Simulation summary

formula & system & theory & remark & result \\
\hline
a Ga dangling bond (backed by three N) with added NH2 near the interface of Al2O3 on Al0.25Ga0.75N(0001) & 0.8 Å into the Al0.25Ga0.75N from interface 1, the Ga face, (0001), of Al0.25Ga0.75N against Al2O3 & r2SCAN & one site in one model; the site was built around H, so may be tight; a lower structure may be missing; the passivant also bonds to other atoms; its depth differs with its charge; not checked against measurements & passivation energy relative to molecular N$_2$ and H$_2$, E$_F$ at Al$_{0.25}$Ga$_{0.75}$N mid-gap, negative when exothermic -0.86 eV; reaction energy for defect + NH$_3$ → passivated defect + 1/2 H$_2$ (negative if exothermic), Fermi level at midgap of Al$_{0.25}$Ga$_{0.75}$N 0.13 eV \\
reaction of BBr(OCH$_3$)$_2$ with CH$_3$OH to form B(OCH$_3$)$_3$ and HBr in the gas phase & - & ωB97X-D3(BJ) & - & B–Br bond distance (reacting bond, first reactant) 1.94 angstrom; first-reactant Mayer bond order for the B–Br bond that undergoes reaction 1.21; first reactant's Hirshfeld charge on boron 0.24 e; r(H-O) for the reacting bond of reactant 2 0.96 angstrom; MBO(H–O) for the reacting bond in the second reactant 0.98 \\
bare amorphous InGaZnO4 & band of the rock of CH3 bonded to Ga (2 modes per cell) at the reacting site after the step AlMe2* → AlMe* + Me* (earlier: AlMe3 monomer dissociates at its bond to Me), 1.2 nm² cell & PBEsol & not checked against measurements; one small patch, and a learned potential made the glass; the product may have lower forms & infrared band strength per cell for out-of-plane polarisation 2.0 km/mol \\
the product complex of the gas-phase protolysis Al(CH3)2Cl + H2O2 → Al(CH3)(OOH)Cl + CH4 & singlet & ωB97X-D3(BJ) & - & H–C distance (bond formed in the reaction) 1.10 angstrom; MBO of the H–C bond that forms in the reaction 0.97 \\
lone Ti adatom at a square-microfaceted A step on Co(0001) & - & r2SCAN+rVV10 & this method missed its lab check on metal adatoms & E$_{ads}$ at the step foot (vs. free atom, negative = bound) -5.410 eV \\
A-type La$_2$O$_3$ & Pt dopant on a La site & r2SCAN & - & Bader charge on Pt for defect charge state q = -3 -0.15 e \\
PCl$_2$(hmds) + e⁻ → PCl$_2$⁻ + hmds DEA channel in the gas phase & hmds: bis(trimethylsilyl)amido & ωB97M-V//ωB97X-D3(BJ) & not checked against measurements & 0 K thermochemical threshold energy 2.09 eV \\
AlF adlayer/Al-terminated D0₂₃-ZrAl$_3$(110) & 1.47 nm² cell & RPBE//rev-vdW-DF2 & not checked against measurements; lies above a mixture of thinner and denser layers in rev-vdW-DF2 & average adsorption energy per adsorbate at a coverage of 2.0 nm⁻² (negative if bound) -1.61 eV; average adsorption energy per adsorbate at a coverage of 4.1 nm⁻² (negative if bound) -1.48 eV; average adsorption energy per adsorbate at a coverage of 6.1 nm⁻² (negative if bound) -1.56 eV; average adsorption energy per adsorbate at a coverage of 8.2 nm⁻² (negative if bound) -1.56 eV \\